First-principles data

We ran r2SCAN on the recoil ejection of P from the surface of InP(110) surface without adsorbates (velocity given to the P atom at 50° from the outward normal, random unshadowed azimuth, P-In bonds to the surface: 3, 0.01 Å beneath the highest atom, 1.47 nm² cell, T = 0 K) and found that its mean length of its P-In bonds to the surface before the kick is 2.53 Å, its atoms-in-molecules (AIM) charge on the kicked P before the impulse is -0.80 e and its average QTAIM charge of the In atoms directly bonded to it before the impulse is 0.86 e.